Calculated properties

formula	symmetry	case	functional	result
cubic perovskite rubidium zinc fluoride	-	+1.5% [110]/[001] shear strain	SevenNet-0 (machine-learned potential)	strain energy Es 0.340 meV atom⁻¹; shearing stress (τ) 0.495 GPa
trigonal InGaAlP3	P3m1	+3.6% [1-100]/[0001] shear strain	SevenNet-l3i5 (machine-learned potential)	strain energy Es 2.858 meV atom⁻¹; shearing stress (τ) 1.136 GPa
ilmenite cadmium metastannate	R-3	+3% [0001] uniaxial strain	DFT (LDA)	strain energy Es 4.334 meV atom⁻¹; uniaxial stress (tension positive) 3.947 GPa
ZrTi5N6	C2/m	+2.4% uniaxial strain along [100], other dimensions held	PET-OMat-S (machine-learned potential)	strain energy Es 7.524 meV atom⁻¹; uniaxial stress (tension positive) 9.799 GPa
B20 cobalt monosilicide	-	-3% [110] uniaxial strain	GFN1-xTB (tight binding)	strain energy Es 6.638 meV atom⁻¹; uniaxial stress (tension positive) -6.183 GPa
rock-salt aluminum nitride	-	+1% [111] uniaxial strain	PBE+D3	strain energy Es 1.649 meV atom⁻¹; uniaxial stress (tension positive) 6.711 GPa
orthorhombic Cd4SSe2Te	Pmm2	+2% [010] uniaxial strain	PET-OMAD-S (machine-learned potential)	strain energy Es 1.648 meV atom⁻¹; uniaxial stress (tension positive) 0.910 GPa
trigonal TiZrS4	P-3m1	+2.4% (0001) biaxial strain	PBE+D3(BJ)	strain energy Es 10.18 meV atom⁻¹; mean in-plane stress (negative in compression) 3.647 GPa